First-principles data

[MACE-MPA-0 (machine-learned potential)] CSi3(11-20) slab in R3m, 8.3 Å film: surface formation energy = 0.94 J/m²